DFT results

With r2SCAN, we obtain for rhombohedral LiInSe<sub>2</sub> (space group R-3m, #166) an atomic volume of 22 Å^3/atom.
With r2SCAN, we obtain for α-GeTe (space group R3m) a lattice parameter a of 4.187 Å and a c of 11.11 Å. As measured, it has a = 4.164, c = 10.69 Å (rhombohedral, 298 K, hexagonal axes).
With r2SCAN+SOC, we obtain for monoclinic Pt<sub>2</sub>Au<sub>3</sub>Ag<sub>2</sub> (space group C2/m, #12) (remark: doubtful: it includes the strain energy of another functional's geometry) a formation energy from the elements of 0.0 eV atom⁻¹.
Calculations on the monoclinic VIr<sub>8</sub>Ni<sub>2</sub> (100) surface (space group C2/m, #12) (6.5 Å thin film) with HSE06 (remark: doubtful: it includes the strain energy of another functional's geometry) yield a surface energy of 2.7 J m⁻².
Calculations on tetragonal Ti<sub>3</sub>Pt<sub>5</sub> (space group P4/mmm, #123) with optPBE-vdW yield a DOS near E<sub>F</sub> (about ±0.2 eV) of 0.536 states/eV per atom.
With HSE06, we obtain for the hexagonal Ag<sub>3</sub>Cu (11-20) surface (space group P-6m2, #187) (7.0 Å thin film) a calculated electronic band gap of 0.0 eV.
Calculations on tetragonal FeRh<sub>2</sub>S<sub>4</sub> (space group I4<sub>1</sub>/amd, #141) with HSE06 (remark: doubtful: it relaxed to a cell whose proportions differ from the given one's by over 8%) yield a DOS near E<sub>F</sub> (about ±0.4 eV) of 0.213 states/eV per atom.
With AM05, we obtain for the tetragonal Cs<sub>2</sub>SnBr<sub>4</sub>I<sub>2</sub> (100) surface (space group I4/mmm, #139) (15.9 Å thin film) an electron affinity of 5.0 eV.
Calculations on the Sr<sub>La</sub> defect (16-fold site) in tetragonal La<sub>2</sub>Pd<sub>5</sub>Zn<sub>2</sub> (space group P4/mmm, #123) (1 in every 8 substituted) with r2SCAN yield a lattice parameter a of 4.261 Å, a c of 9.371 Å, a ⟨d<sub>NN</sub>⟩ (dopant site, 16-fold coordination) of 3.316 Å and a lattice volume change on a per-atom basis of 0.102 %.
Calculations on the Si<sub>N</sub> defect (site 3 of 6) in monoclinic In<sub>2</sub>Al<sub>2</sub>N<sub>3</sub>Sb (space group Pm, #6) (1 in every 12 substituted) with PBEsol yield a ΔE<sub>sub</sub> of 2.9 eV.
Calculations on triclinic Ba<sub>5</sub>SrZn<sub>6</sub>Ga<sub>2</sub> (space group P1, #1) (well-separated dopants) with r2SCAN+SOC (remark: doubtful: it includes the strain energy of another functional's geometry) yield a defect–defect interaction energy (negative if attractive) of -0.010 eV.
With r2SCAN, we obtain for triclinic Lu<sub>2</sub>V<sub>2</sub>SeO<sub>7</sub> (space group P1, #1) (intermediate pair) a lattice parameter a of 6.572 Å, a unit cell dimension b of 6.612 Å, a c of 7.966 Å and a minimum distance between the two selenium atoms of 3.892 Å.